Simulation summary

compound  space group  system  theory  remark  result
α-quartz GeO2  -  V_Ge, total spin moment of 0 μB in the -2 charge state and 1 μB in the -3 charge state, with a metastable structure in the -2 charge state  HISS  one charge is never the lowest (negative U); an unsure charge correction; this method missed its lab check  transition level above valence band (-2/-3) 5.58 eV; transition level below conduction band (-2/-3) 1.34 eV
AlN  -  K_Al, charge +1, spin 3/2, about C3v symmetry, nucleus: N with 3 Al at 1.82 to 1.83 Å and 1 K at 2.39 Å, 3.78 Å from the atom with the most spin  r2SCAN on HSE06 geometries  a state with opposed spins is lower; the ground state is unsure; in a test radical the isotropic part was over 25% off the all-electron value  isotropic ¹⁴N hyperfine coupling a 1.65 MHz; axial ¹⁴N hyperfine coupling b (A∥ = a + 2b) 1.70 MHz
β-Si3N4(10-10) (4.5 NH2/nm², 4.5 NH/nm²) after uptake of 0.8 HCl/nm²  -  removal of one surface atom as NH3(g), lateral cell area of 1.32 nm²  rev-vdW-DF2//r2SCAN+rVV10  not checked against measurements; an upper bound  removal energy (at the easiest site found, with any ligands taken from the surface) 1.39 eV
diffusion of the pair of substitutional P and a vacancy on Ti sites along the (113) twin boundary in C54 TiSi2  -  axis convention a < b < c (shortest to longest)  RPBE  not checked against measurements; the defect's lowest form includes an antisite, and might come apart  segregation energy from the same defect in bulk TiSi2 (negative if bound) -4.09 eV
single Ge adatom on the bare wurtzite ZnO(10-10) surface  -  -  transition-state theory on HSE06//r2SCAN+rVV10 with r2SCAN+rVV10's prefactor  the same calculation in r2SCAN+rVV10 missed its lab check on barriers; the adatom is metastable, as it's lower once it enters or rearranges the surface  rate per path of hopping in the second easiest direction (25 °C) 1.8e-13 s⁻¹; rate per path of hopping in the second easiest direction (100 °C) 2e-08 s⁻¹; rate per path of hopping in the second easiest direction (250 °C) 0.011 s⁻¹; rate per path of hopping in the second easiest direction (400 °C) 16 s⁻¹
HF attack on a SiH2(GeH3)-GeH3 cluster representing SiGe with Si–Ge bond rupture in aqueous medium  -  with 6 extra explicit water molecules and 1 M etchant, via an associative route  r2SCAN-D4/SMD//B3LYP-D4  this method missed its lab check; rough, as its top isn't a saddle; ωB97M-V's barriers for Ge and SiGe are far above those from measured etch rates  Gibbs energy barrier at 25 °C (largest rise from the reactants or any minimum reached first) 90.8 kJ/mol; log10 of the Eyring rate per bond in s⁻¹ (25 °C, 1 mol/L of etchant) -3.1
SiC  P63mc  interstitial Ni at the C core of the Frank partial of vacancy type, 4H polytype, Burgers vector 1/4[0001], line along ⟨11-20⟩, fault plane (0001), lowest core structure found, one defect per 12.3 Å of line  dielectric-dependent r2SCAN hybrid on r2SCAN geometries  the same calculation in r2SCAN missed its lab check in Si; the clean core has a lower form, which was corrected for; the core shifts or is rebuilt, so it depends on the defects' spacing  binding energy to the dislocation (positive if they attract, charge 0) 3.74 eV
CH adsorbed on (110)-oriented, Al/Co-terminated CoAl after prior adsorption of 7.7 Al(CH3) per nm²  -  simulation cell of 0.91 nm² in the surface plane  rev-vdW-DF2  -  shortest bond from adsorbate C to surface Co 1.88 Å; shortest bond from adsorbate C to surface Al 2.28 Å; C-H bond length within the adsorbate 1.10 Å
Ge(100)-(2×1), with one SH and one H on each dimer, and every SH on the same side of the row  -  band of the antisymmetric C-H stretch of CH3 bonded to N (the lower in wavenumber of 2 such; 9 modes per cell) at the reacting site after the step S-H* + Hf(NMe2)4 → S-Hf(NMe2)3* + HNMe2, 1.3 nm² cell  DFT (PBEsol)  not checked against measurements; the product may have lower forms  infrared intensity (per cell, field normal to the surface) 110 km/mol
(110) face of GaAs whose topmost Ga atoms each carry one OH and whose topmost As atoms each carry one H  -  band of the O-H stretch of OH bonded to Ga (5 modes per cell) at the reacting site before the step O-H* + MoO2Cl2 → O-MoO2Cl* + HCl, lateral cell size 1.4 nm²  DFT (PBEsol)  not checked against measurements  infrared intensity (per cell, field normal to the surface) 49 km/mol
α-cristobalite SiO2(101) with 4.9 Q3 silanols (single Si-OH) per nm²  -  reaction O-H* + O-SiCl3* → (O)2SiCl2* + HCl (later ligand exchange; following O-H* + SiCl4 → O-SiCl3* + HCl; the grafted Si is bonded to one O of the surface), 1.63 nm² slab cell  ωB97M-V//r2SCAN+rVV10  not checked against measurements  reaction energy (to the separated products) 0.26 eV; reaction energy (to the adsorbed products, before desorption) -0.05 eV; desorption energy of the gaseous product 0.31 eV
homogeneous gas-phase protolytic reaction between Ga(CH3)(NH2)2 and NH3 producing Ga(NH2)3 and CH4  -  -  ωB97X-D3(BJ)  -  reaction entropy at 298 K and 1 bar -9.0 J/(mol K); zero-point contribution to the reaction enthalpy -0.5 kJ/mol
O vacancy near the interface of amorphous SiO2 on one-layer MoS2  -  at a depth of 7.3 Å in amorphous SiO2 from interface 2, 2-fold coordinated by Si  HISS  one site in one model; shallow levels aren't counted  stable charge with the Fermi level at the VBM of monolayer MoS2 2 e; stable charge with the Fermi level at the CBM of monolayer MoS2 0.00 e
single-layer MoS2 with an amorphous Al2O3 overlayer  -  O atom (bonded to 3 Al at 1.81 to 1.92 Å; 2.6 Å from the defect's centre; 3.2 Å into the amorphous Al2O3 from the interface) at an O dangling bond (backed by two Al) with F in place of the O (charge 0; 2.0 Å into the amorphous Al2O3 from the interface) in a stack  HSE06 ΔSCF on HSE06+D3(BJ) geometries  atoms' shifts narrowly missed their lab check; one small model of the interface  core-level O 1s binding-energy shift (relative to the same atom without the defect) 0.15 eV
interstitial H near the interface of orthorhombic HfO2(100) on amorphous Al2O3  -  0.2 Å into the amorphous Al2O3 from interface 1, bonded to 1 O at charge +1, bonded to 2 Al at charge -1  TASK  one site in one model; a metastable level in HSE06; the H stays a proton, with its electrons on the stack's own atoms; its depth differs with its charge; the same calculation in HSE06 missed its lab check  transition level above valence band of orthorhombic HfO2 (0/-1) 1.68 eV
an O vacancy with added Cl near the interface of Si4O5N2 on Si(001)  -  0.3 Å into the amorphous Si4O5N2 from interface 1  hybrid DFT (HSE06)  one site in one model; its depth differs with its charge; this method missed its lab check  transition level above valence band of Si (+1/0) 0.51 eV
O dangling bond with two Hf back bonds close to the interface of amorphous HfO2 on monolayer MoS2  -  a-HfO2 side of interface 1, d = 1.2 Å  HSE06+D3(BJ)  one site in one model; this method missed its lab check  mass-weighted displacement ΔQ between the charge states (0/-1) 4.2 amu^½ Å
layered hexagonal (held flat) AlN with Zn on 8.33% of the cation sites and Zr on 8.33% of the cation sites  -  clamped to the wurtzite phase's (0001) plane at +2% biaxial strain, one quasi-random Al40Zn4Zr4N48 cell  r2SCAN+rVV10  -  effective coordination number of Al 3.8; mean bond length of Al 1.879 Å; effective coordination number of Zn 3.9; mean bond length of Zn 2.000 Å; effective coordination number of Zr 4.4; mean bond length of Zr 2.049 Å
Ti dissolved interstitially in amorphous silicon nitride SiN:H with 20% H  -  charge state +1, EF at midgap, averaged over the lowest-energy site of each cell  PBEsol on r2SCAN geometries  not checked against measurements; the glass is a bond-switching model  solution energy (against bulk Ti) -0.09 eV; solution energy (against a free Ti atom) -5.91 eV
amorphous Y2Si2O7  -  reaction Si-O + NH3 → Si-NH2 + H-O of one molecule with one Si-O bond, at one 1.61 Å bond picked for a low transition state, with the attacked Si bonded to 4 O, and the leaving O to 1 Si and 2 Y at angles of 120° and 130° to the bond  r2SCAN on r2SCAN+rVV10 geometries  barely checked against measurements; a learned potential made the glass; other bonds change too; probably about 0.2 eV too low, to judge by coupled cluster on molecules; the search is unsure in glasses with a metal; the attacked bond doesn't fully break; a higher saddle may lie on the way  transition-state energy (relative to the free gas and the empty glass) 0.98 eV
one chlorine atom introduced into the amorphous W4N structure  -  one cell, maximum saddle on the easiest long-range path, surrounding W at 2.25, 2.28, 2.40, 2.47 Å, zero-point energy excluded  RPBE on rescaled r2SCAN geometries  not checked against measurements; for H in metallic glasses such barriers are mostly above the measured ones; a learned potential made the glass  activation energy of permeation (per atom, from Cl2 gas) 4.61 eV
CC(O)CC(O)O* dissociation into OC(O)CCO* and C* on Ir(100)  -  -  rev-vdW-DF2  not checked against measurements  reaction energy (each species adsorbed separately) -0.26 eV
single Ag atom adsorbed on Rh(110)  -  -  transition-state theory on RPBE with PBEsol's prefactor  the same calculation in r2SCAN+rVV10 missed its lab check on barriers; the prefactor is assumed, and may be tenfold off  rate per path of exchange with a surface atom (25 °C) 4.2e-05 s⁻¹; rate per path of exchange with a surface atom (100 °C) 0.093 s⁻¹; rate per path of exchange with a surface atom (250 °C) 610 s⁻¹; rate per path of exchange with a surface atom (400 °C) 80000 s⁻¹
GaN  -  nearest-neighbor Cd_Ga–Zn_Ga pair, spin-polarized, total moment 2 μB at charge state 0 and 1 μB at charge state -1  hybrid DFT (HSE06)  such values missed their lab check  effective phonon energy (charge 0, along the 0/-1 configuration coordinate) 27 meV; relaxation energy (charge -1, from the geometry of charge 0) 0.40 eV; Huang Rhys factor (charge -1, from the geometry of charge 0) 8.8; effective phonon energy (charge -1, along the 0/-1 configuration coordinate) 35 meV; emission width at 0 K (electron capture at charge 0) 0.36 eV